{"formula": "BeTiCTe", "sg": "R3m", "case": "(11-20) surface, 10.0 Å film", "xc": "DFT (PBE)", "remark": "doubtful: it includes the strain energy of another functional's geometry", "E_surf [J m-2]": -1.53}
{"formula": "W3S4Se2", "sg": "Cm, #8", "case": "atomically thin sheet, number of layers: 1", "xc": "RPBE", "calculated E_gap [eV]": 1.89}
{"formula": "Ga3AsSb2", "sg": "P3m1, #156", "case": "(11-20)-oriented surface, slab thickness = 6.3 Å", "xc": "DFT (PBEsol)", "ionization energy [eV]": 4.76}
{"formula": "stishovite (SiO2)", "case": "(100)-oriented surface, slab thickness = 8.5 Å", "experiment": "SiO2 (phase not stated): mean surface energy = 0.307 J/m² (silica)", "xc": "DFT (PBEsol)", "E_surf [J m-2]": 1.58}